Simulation summary

crystal & space group & functional & result \\
\hline
Tl$_{2}$Pt(CN)$_{4}$ & P-1 & DFT-r2SCAN & formation energy from the elements 0.16 eV per atom \\
LiRuGe & P4/nmm & DFT-PBE & density ρ 6.01 g/cm3; cohesive energy 4.26 eV per atom; density of states at the Fermi level 0.82 per eV per atom \\